First-principles data

* tetragonal CCoCuLa2 (P4/mmm): SevenNet-0 (machine-learned potential) E_f -0.21 eV/atom